| Compound | Space group | Method | E_f [eV per atom] |
|---|---|---|---|
| PtAlSn | #216 | HSE06 | -0.78 |